Computed values

PBEsol on HSE06 geometries gives Mg on B's site next to O on N's site in h-BN (P63/mmc) (at the measured lattice, charge +1, spin 1/2, about Cs symmetry, nucleus: B with 3 N at 1.44 to 1.45 Å, 3.76 Å from the atom with the most spin, mean of 2 alike) an isotropic ¹¹B hyperfine coupling a of 3.72 MHz, an axial ¹¹B hyperfine coupling b (A∥ = a + 2b) of 0.86 MHz, a quadrupole coupling eQVzz/h of ¹¹B of 3.45 MHz and a net spin on the atom (in its Voronoi cell) of 0.004 electrons.